First-principles data

- the transition state for diffusion of O into the Al/Ni-terminated NiAl(110) surface, the most weakly bound atom of an adsorbed layer of 10.0 O atoms/nm² (7 per cell), with the others left on the surface, between its most stable site up to 2.15 Å deep and that 2.15 to 4.3 Å deep: rev-vdW-DF2 O height above the topmost atoms of the clean surface -1.88 angstrom, distance from the oxygen atom to its nearest aluminum neighbor 1.92 angstrom, distance from the oxygen atom to its nearest nickel neighbor 1.94 angstrom, nearest-neighbor O–O distance between this atom and the rest of the layer 3.21 angstrom, net Bader charge of O -1.59 e
- O_Si in TiSi2(111) (C54 phase, Si termination, depth 3.1 Å), oxygen atom shifts off its nominal site on relaxing, crystal axes a < b < c: rev-vdW-DF2 (remark: the clean surface is partly reconstructed) O height above the topmost atoms of the clean surface -1.80 angstrom, off-centre displacement of the oxygen atom 1.35 angstrom, distance from the oxygen atom to its nearest silicon neighbor 1.83 angstrom, distance from the oxygen atom to its nearest titanium neighbor 1.93 angstrom, net Bader charge of O -1.41 e, maximum host-atom displacement 0.50 angstrom
- the transition state for diffusion of O into the Rh(100) surface, the most weakly bound atom of an adsorbed layer of 10.4 O atoms/nm² (6 per cell), with the others left on the surface, between its most stable site up to 2.15 Å deep and that 2.15 to 4.3 Å deep: rev-vdW-DF2 (remark: the layer reconstructs the surface, and other reconstructions may be lower) O height above the topmost atoms of the clean surface -2.10 angstrom, distance from the oxygen atom to its nearest rhodium neighbor 1.92 angstrom, nearest-neighbor O–O distance between this atom and the rest of the layer 3.71 angstrom, net Bader charge of O -0.81 e
- O_Ta in Al3Ta(110) (Al-terminated, site depth 4.0 Å), relaxed O position: off-site: rev-vdW-DF2 O height above the topmost atoms of the clean surface -3.93 angstrom, off-centre displacement of the oxygen atom 1.55 angstrom, distance from the oxygen atom to its nearest aluminum neighbor 1.97 angstrom, net Bader charge of O -1.82 e, maximum host-atom displacement 0.12 angstrom